With r²SCAN, we obtain for a (001)-oriented surface of LaNiSiSn (Cmcm, No. 63) (d_slab = 6.5 Å) a surface energy σ of 1.11 J/m^2.
Calculations on a (100)-oriented surface of Cu₂HgS₄Si (I-42m, No. 121) (d_slab = 13.5 Å) with PBEsol yield a surface energy σ of 0.75 J/m^2.
With TM, we obtain for a (010)-oriented surface of BiLuO₄ (C2/c, No. 15) (d_slab = 10.9 Å) (remark: doubtful: it includes the strain energy of another functional's geometry) a surface energy σ of 1.50 J/m^2.
Calculations on a (100)-oriented surface of CuFrO (Cmcm, No. 63) (d_slab = 12.2 Å) with MS0 (remark: doubtful: it includes the strain energy of another functional's geometry) yield a surface energy σ of 0.20 J/m^2.
Calculations on a (010)-oriented surface of ordered Mg₀.₂₅Cd₀.₂₅Zn₀.₅Se (Cm, No. 8) (d_slab = 4.1 Å) with r2SCAN+D3(BJ)-ATM (remark: doubtful: it includes the strain energy of another functional's geometry) yield a surface energy σ of 0.44 J/m^2.
With BEEF-vdW, we obtain for a (0001)-oriented surface of Cu₃MgNi₂ (R-3m, No. 166) (d_slab = 6.3 Å) (remark: doubtful: it includes the strain energy of another functional's geometry) a surface energy σ of 1.09 J/m^2.
With LDA, we obtain for a (100)-oriented surface of ordered Cd₀.₆Hg₀.₄S₀.₆Se₀.₄ (C2, No. 5) (d_slab = 9.4 Å) (remark: doubtful: it includes the strain energy of another functional's geometry) a surface energy σ of 0.73 J/m^2.
With PET-MAD-S 1.6 (machine-learned potential), we obtain for a (001)-oriented surface of Ag₂RaSe₄Si (I222, No. 23) (d_slab = 12.5 Å) (remark: doubtful) a surface energy σ of 0.33 J/m^2.
With HSEsol, we obtain for the (001) surface of AgCu3In (P-1) (12.1 Å film) (remark: doubtful: it includes the strain energy of another functional's geometry) a surface energy σ of 1.17 J/m^2.
With r2SCAN+rVV10, we obtain for a (0001)-oriented surface of AgAl (P6₃/m, No. 176) (d_slab = 9.4 Å) (remark: doubtful: it includes the strain energy of another functional's geometry) a surface energy σ of 0.97 J/m^2.
With SevenNet-0 (machine-learned potential), we obtain for a (11-20)-oriented surface of SeSiY₂ (R-3m, No. 166) (d_slab = 12.1 Å) a surface energy σ of 1.10 J/m^2.
Calculations on a (001)-oriented surface of ordered PbS₀.₈Se₀.₂ (I4/m, No. 87) (d_slab = 11.9 Å) with SCAN+rVV10 (remark: doubtful: it includes the strain energy of another functional's geometry) yield a surface energy σ of 0.29 J/m^2.
With PET-OMat-S (machine-learned potential), we obtain for a (100)-oriented surface of Co₂Ni₃Pd (C2/m, No. 12) (d_slab = 8.2 Å) a surface energy σ of 1.81 J/m^2.
With HSE06, we obtain for a (11-20)-oriented surface of CdInSbSe (R3m, No. 160) (d_slab = 6.7 Å) a surface energy σ of 0.36 J/m^2.
Calculations on the (010) surface of BaCu2Ga5 (Immm) (14.2 Å film) with HSE06 (remark: doubtful: it includes the strain energy of another functional's geometry) yield a surface energy σ of 0.91 J/m^2.
With PBEsol, we obtain for a (010)-oriented surface of NTiZr₂ (Immm, No. 71) (d_slab = 8.1 Å) a surface energy σ of 1.98 J/m^2.
Calculations on the (11-20) surface of AgSn2Sb (R-3m) (6.3 Å film) with HSE06 (remark: doubtful: it includes the strain energy of another functional's geometry) yield a surface energy σ of 0.46 J/m^2.
With PET-OMat-S (machine-learned potential), we obtain for the (110) surface of Ti3WNi2 (P4/mmm) (4.4 Å film) a surface energy σ of 1.97 J/m^2.
Calculations on a (101)-oriented surface of N₂TeU₂ (I4/mmm, No. 139) (d_slab = 11.0 Å) with mBEEF (remark: doubtful: it includes the strain energy of another functional's geometry) yield a surface energy σ of 1.00 J/m^2.
Calculations on a (11-20)-oriented surface of As₄HgIn₄Se (R3m, No. 160) (d_slab = 8.6 Å) with AM05 (remark: doubtful: it includes the strain energy of another functional's geometry) yield a surface energy σ of 0.43 J/m^2.
With PET-OMAD-S (machine-learned potential), we obtain for a (11-20)-oriented surface of Au₃BaSi (R3m, No. 160) (d_slab = 16.9 Å) (remark: doubtful: the cells may differ in a second way, such as a distortion that only some of them made, so their differences needn't come from the stated change) a surface energy σ of 0.79 J/m^2.
Calculations on a (001)-oriented surface of barium orthogermanate (I4/mmm, No. 139) (d_slab = 6.5 Å) with HSEsol (remark: doubtful: it includes the strain energy of another functional's geometry) yield a surface energy σ of 0.37 J/m^2.
Calculations on the (010) surface of BaIn4Sb2 (C2/m) (5.1 Å film) with HSE06 (remark: doubtful: it includes the strain energy of another functional's geometry) yield a surface energy σ of 0.39 J/m^2.
With PET-OMat-S (machine-learned potential), we obtain for the (110) surface of Pd5Sn (Cmme) (4.5 Å film) a surface energy σ of 1.15 J/m^2.